Computed values

MoSi2 [I4/mmm], Fe_Mo by DFT (PBEsol) (remark: not checked against measurements) -> formation energy above that of the most favorable Fe site, at the Mo-rich extreme where the formation energy of a native defect falls to zero 2.87 eV, formation energy above that of the most favorable Fe site, at the Si-rich extreme where the formation energy of a native defect falls to zero 0.00 eV, E_f − E_f,min for Fe sites at mid-range chemical potentials 0.00 eV
TiSi2 [Fddd], Fe_Ti, with a the shortest axis and c the longest by RPBE (remark: not checked against measurements; it's magnetic in only some functionals) -> formation energy above that of the most favorable Fe site, at the Ti-rich extreme where the formation energy of a native defect falls to zero 0.96 eV, formation energy above that of the most favorable Fe site, at the Si-rich extreme where the formation energy of a native defect falls to zero 0.00 eV, E_f − E_f,min for Fe sites at mid-range chemical potentials 0.00 eV